Calculated properties

Within r2SCAN, Sc6AlN7 in R-3 (remark: without LO-TO splitting) is found to have a highest-frequency Γ mode without LO–TO splitting of 630 cm^-1.
Ag2GeTe2S in Cmc2_1, No. 36 was studied in rev-vdW-DF2 (remark: without LO-TO splitting), where its highest-frequency Γ mode without LO–TO splitting equals 293 cm^-1.
Cd3Zn2Te5 in R3m, No. 160 (+3% uniaxial deformation along [11-20]) was studied in PBEsol (remark: without LO-TO splitting), where its highest-frequency Γ mode without LO–TO splitting equals 185 cm^-1.
Within HSE06, MgCd2ZnO4 in R3m, No. 160 (remark: without LO-TO splitting) is found to have a highest-frequency Γ mode without LO–TO splitting of 615 cm^-1.
In2GaN3 in P3m1, No. 156 was studied in MACE-MPA-0 (machine-learned potential) (remark: without LO-TO splitting), where its highest-frequency Γ mode without LO–TO splitting equals 639 cm^-1.
Within PBEsol, SrCd2PtPb in I4mm, No. 107 (remark: without LO-TO splitting) is found to have a highest-frequency Γ mode without LO–TO splitting of 136 cm^-1.
Within r2SCAN, Hg5Zn2S7 in I-4m2, No. 119 (remark: without LO-TO splitting) is found to have a highest-frequency Γ mode without LO–TO splitting of 290 cm^-1.
GePb2C2Sn in I-4m2, No. 119 was studied in PBEsol (remark: without LO-TO splitting), where its highest-frequency Γ mode without LO–TO splitting equals 552 cm^-1.